Simulation summary

Formula	Space group	Theory	Raman scattering efficiency of the strongest peak above 50 cm⁻¹ (HSE06) [10⁻⁹ per cm and steradian]	Total Raman dS/dΩ (HSE06, non-LO modes with ω > 50 cm⁻¹) [10⁻⁹ per cm and steradian]	Fraction of the total integrated Raman intensity in the strongest peak (HSE06) [%]	ω_max(Γ) in HSE06 without LO-TO splitting [cm^-1]
CdBeSe2	Pna21	DFT-HSE06	237.9	1020.1	23	509